First-principles data

* Li₂₁Al₂Ga₁₂ in #1, middle dopant pair: DFT (PBEsol) minimum Al–Al separation 4.362 Å